Simulation summary

W$_{5}$TaB$_{2}$H in #8, nonmagnetic calculation / DFT-r2SCAN / formation energy: -0.20 eV/atom